First-principles data

At the PBEsol at r2SCAN's lattice level, C incorporated on the La sublattice in hexagonal La2O3 (+1 charge state, O sites with CN = 4, 4 and 4, point group C1) (remark: the structure may be metastable in r2SCAN) shows a mean distance from C to 3 O neighbours (for the defect's C) of 1.306 Å.

According to rev-vdW-DF2, SiH3SiHSiH3_ad on the mixed Co–Si termination of CoSi(100) already covered by Si adatoms at an areal density of 13.7 nm⁻² (periodic surface cell of 1.17 square nanometres) has a net Bader charge on the adsorbate of 0.05 e, a work function change on adsorption of -0.03 eV and a highest harmonic wavenumber of the adsorbate of 2150 cm-1.

According to optB88-vdW//rev-vdW-DF2, the reaction Ta(CH3O)5* + H* → Ta(CH3O)4* + CH3OH* on N-terminated ε-TaN(10-11) (remark: this method puts whole depositions too far uphill) has a reaction energy (each species adsorbed separately) of 0.51 eV.

According to GGA-PBEsol, vacancies created by randomly removing Al atoms in Al3Zr4 (space group P6/mmm, no. 191) (Al-site fraction 14%, overall site fraction 6.2/100) has a density of states at the Fermi level of 0.67 states/(eV atom).

According to LAK on r2SCAN geometries, an O atom (bonded to 2 In, 1 Ga and 1 Zn at 1.88 to 2.26 Å) in amorphous indium gallium zinc oxide with an atomic ratio of In:Ga:Zn = 5:1:3 (pristine, quenched model 5) (remark: such values missed their lab check; a learned potential made the glass) has a quadrupole coupling C_Q of ¹⁷O of 3.25 MHz.

According to r2SCAN+rVV10 with HSE06 band edges + a hydrogenic model with r2SCAN's band mass, Cd incorporated on the As sublattice in alpha-As2Te3 (space group C2/m, no. 12) (4i lattice site, nearest-neighbour shell of 6 Te atoms, mean separation 2.87 Å) (remark: spin-orbit coupling matters here, and is left out; this method missed its lab check) has a transition level above valence band (0/-1) of 0.00 eV and a transition level below conduction band (0/-1) of 0.76 eV.

At the HISS level, As on Si's site next to vanadium (V, which isn't a vacancy) on Si's site in 4H-SiC (space group P63mc) (on the hexagonal site of Si and the quasi-cubic site of Si, net spin 1 μB at charge +1 and 2 μB at charge 0) (remark: such values missed their lab check) shows a relaxation energy (charge +1, from the geometry of charge 0) of 0.42 eV, a Huang Rhys factor (charge +1, from the geometry of charge 0) of 4.9, an effective phonon energy (charge +1, along the +1/0 configuration coordinate) of 80 meV, a relaxation energy (charge 0, from the geometry of charge +1) of 0.43 eV, a Huang Rhys factor (charge 0, from the geometry of charge +1) of 5.1 and an effective phonon energy (charge 0, along the +1/0 configuration coordinate) of 78 meV.

According to DD-r2SCAN, Ti incorporated on the Hf sublattice in ZrHfO4 (space group Pc, no. 7) (N↑ − N↓ equivalent to 1 μB at q = -1 and 2 μB at q = -2) (remark: from an extrapolated curve; such barriers missed their lab check, and real ones can be far lower) has a classical capture barrier from the configuration-coordinate curves (electron capture at charge -1) of 0.00 eV.

At the rev-vdW-DF2 level, Mo(N(CH3)2)4(ads) → Mo(CH3NCH2)(N(CH3)2)3(ads) + H(ads) on the Mo(321) surface precovered with 6.6 CO per nm² (periodic surface cell of 1.67 square nanometres) shows a C-H distance in the transition state (breaking bond) of 1.57 Å, a magnitude of the transition state's imaginary frequency (rigid slab) of 917 cm-1, a net Bader charge on the adsorbate in the transition state of -0.22 e and a zero-point correction to the forward barrier of -0.16 eV.

According to LAK on r2SCAN geometries, bulk SiGe (F-43m) in which Mg substitutes for 6.25% of the Si (N_Mg = 1.5×10²¹ cm⁻³) (atomically ordered alloy, neutral dopants on a regular lattice, r2SCAN cell of the dopant-free crystal, SOC off) (remark: not checked against measurements) has a shift of the valence band edge on doping (aligned at the host's cores) of 0.454 eV, a spectral weight kept by the valence band edge of 73 %, a share of the valence band edge on Mg of 2.9 %, a shift of the conduction band edge on doping (aligned at the host's cores) of 0.149 eV, a spectral weight kept by the conduction band edge of 94 % and a share of the conduction band edge on Mg of 0.8 %.

At the LAK ΔSCF on r2SCAN geometries level, an O atom (of a hydroxyl; neighbours Zn at 1.99 Å (which has 4 O), Zn at 2.00 Å (5 O), Zn at 2.07 Å (5 O); H at 1.008 Å; 1.01 Å from the defect) at interstitial H (charge +1; as a hydroxyl; nearest metals Zn at 2.4 Å, Zn at 2.5 Å, Zn at 2.5 Å, Zn at 2.6 Å and Zn at 2.8 Å) in amorphous oxide of Ga and Zn in the atomic ratio 1:5 (remark: a learned potential made the glass; includes a lasting rearrangement of the glass; without the cell's charged background, about 0.2 eV higher per unit of positive charge) shows a core-level O 1s binding-energy shift (relative to its element's mean in the defect-free film) of 0.62 eV.

According to optB88-vdW//rev-vdW-DF2, the dissociation of adsorbed Si3H8 into adsorbed SiH3SiHSiH3 and H on F-covered, Si-terminated tetragonal WSi2(112) (14.5 F nm⁻²) (periodic surface cell of 1.24 square nanometres) (remark: the same calculation in rev-vdW-DF2 missed its lab check on clean surfaces' barriers; the surface itself rearranges; the layer rearranges into a lower form than its reference; the layer has a lower arrangement that the search missed; counts from the reactant's rearranged layer; the top may be too high, as its layer is in a higher form than the reactant's; may include a further rebuilding of the surface) has an activation barrier from the adsorbed reactant of 0.86 eV.

According to r²SCAN, an O atom (bonded to 3 In and 1 Zn; 3.57 Å from the defect) (the higher in coupling of 2 such) at an O vacancy (charge +2; the missing O was bonded to 3 In; nearest metals In at 2.0 Å, In at 2.5 Å, In at 3.4 Å, In at 3.5 Å and In at 3.7 Å) in amorphous oxide of In and Zn in the atomic ratio 2:1 (remark: such values missed their lab check; a learned potential made the glass) has a quadrupole coupling C_Q of ¹⁷O of 3.53 MHz and a field-gradient asymmetry η of 0.45.

According to rev-vdW-DF2//r2SCAN+rVV10, the reaction 1/2 O2(g) → O(surface) on tantalum (110) surface, bare before adsorption, with 4.3 × 10¹⁴ O atoms/cm² adsorbed (in-plane supercell area: 0.92 nm2) (remark: r2SCAN+rVV10 missed its lab check) has a mean reaction energy (from zero up to this coverage) of -5.09 eV and a mean reaction energy (from 3.3 per nm² up to this coverage) of -5.02 eV.

According to r2SCAN+rVV10, perovskite SrZrO3 with 2 Nb for Zr and 1 Sr vacancy in 8 formula units (lowest arrangement found, stress-free, space group P1, pseudocubic axes a ≤ b ≤ c) (remark: this method missed its lab check; the cell is polar, so this may be a frozen ferroelectric's response) has a soft-mode frequency along a of 205 cm-1, a soft-mode frequency along b of 213 cm-1, a soft-mode frequency along c of 90 cm-1, a soft-mode share of the ionic permittivity along a of 0.17, a soft-mode share of the ionic permittivity along b of 0.13 and a soft-mode share of the ionic permittivity along c of 0.12.

According to r2SCAN+rVV10, the polar Pca2₁ phase of ZrO2 with 6.25 cat.% Ca and 6.25 cat.% Mo (cell and ions relaxed to zero stress, single Zr28Ca2Mo2O64 SQS cell) (remark: not checked against measurements) has a lattice constant a of 5.275 Å, a lattice constant b of 5.067 Å and a lattice constant c of 5.093 Å.